formula  space group  method  volume [Å^3/atom]
Cs<sub>3</sub>Fe<sub>3</sub>O<sub>4</sub>(SeO<sub>3</sub>)<sub>2</sub>  C2, No. 5  DFT-PBE  23.6